First-principles data

Q: What does r2SCAN give for HfNbTa2Ge2 (#63) (pressure: 2.5 GPa)?
A: The electronic density of states near the Fermi level (within about 0.4 eV) is 0.400 states/eV per atom.

Task: estimate the WC result for HfCo2In (#225).
Answer: total magnetic moment per atom 0.3 μB/atom

Task: estimate the r2SCAN+D4 result for Al3P2N (#115) (remark: doubtful).
Answer: hole conductivity effective mass (directional harmonic mean) 0.556 m_e

Task: estimate the PET-OMat-S (machine-learned potential) result for LaScS2 (R3m).
Answer: formation energy from the elements -1.9 eV/atom

Q: What does r2SCAN give for V4Mo (#166) (pressure: 12 GPa) (remark: without LO-TO splitting)?
A: The highest-frequency Γ mode without LO–TO splitting is 289 cm⁻¹.

Task: estimate the AM05 result for Heusler YPd2Sn (pressure: 7.5 GPa) (remark: without LO-TO splitting).
Answer: highest-frequency Γ mode without LO–TO splitting 193 cm⁻¹

Task: estimate the MS-PBEl result for Ta5Nb (#123).
Answer: cell volume per atom 18 Å³ per atom

Q: What does r2SCAN+rVV10 give for Co2Ni2AsP (Imma)?
A: The formation energy from the elements is -0.3 eV/atom.

Task: estimate the WC+SOC result for BaCaPBr (#160).
Answer: me* 0.49 m_e

Q: What does r2SCAN+D4 give for cubic cadmium sulphide (#216)?
A: The average high-frequency dielectric constant is 5.488, the orientationally averaged refractive index in the long-wavelength limit is 2.343 and the optical anisotropy Δn (ne − no) is 0.000.
In the lab, CdS (F-43m) shows an electronic permittivity of 5.27 (zincblende) and a refractive index of 2.5 (hawleyite, at 589 nm). In the lab, CdS (P63mc) shows a size of the birefringence of 0.017 (single crystal, at 1400 nm).

Task: estimate the PBEsol result for CsAlSi (#194).
Answer: c44 12.61 GPa, Poisson's ratio νH in the Hill approximation 0.224, polycrystalline longitudinal elastic wave velocity vl 4.328 km/s, S-wave velocity of the polycrystalline material 2.583 km/s and Debye temperature from elastic constants 269.1 K

Q: What does PBEsol give for ordered InAs0.6Sb0.4 (#119)?
A: The cell volume per atom is 31 Å³ per atom.